antifluorite Li2S (1 1 0) (Fm-3m), d_slab = 12.0 Å by PBEsol → calculated minimum direct energy gap 3.470 eV
MnPd9Ag2 (P4/mmm), Fe atom occupying a Pd lattice site (site 1 of 4), substituted fraction x = 1/18 by r²SCAN → length of lattice vector a 3.968 Å, unit-cell edge length c 11.57 Å, doped-site bond distance d_avg, averaged over the 12 nearest neighbours 2.705 Å, change in average atomic volume -0.304 %
Cd2Zn4SSe5 (Cm), Hg atom occupying a Zn lattice site (site 4 of 4), substituted fraction x = 1/12 by PBEsol → calculated max. energy gap near E_F 0.807 eV, calculated energy gap between occupied and unoccupied states 0.807 eV
Sc3Pt2Sn3 (P-62m) by PBEsol → bulk modulus K 106 GPa
orthorhombic CsPbBr3 (Pnma) by PBEsol → E_form -1.43 eV atom⁻¹
La3N2S (11-20) (P-3m1), d_slab = 9.5 Å by r²SCAN → calculated bandgap energy 0.00 eV
Sc5Sn3 (P63/mcm), Ge substituting for Sn, 1 in 12 by r2SCAN+SOC → N(E) within ~0.4 eV of E_F 0.661 states/eV per atom
Ca6ZnAl (1 0 0) (I4/mmm), d_slab = 5.3 Å by HSEsol → calculated bandgap energy 0.00 eV